Computed values

SnZnO2 in P4mm | MACE-MPA-0+D3(BJ) (machine-learned potential) (remark: without LO-TO splitting) | top optical phonon: 532 cm-1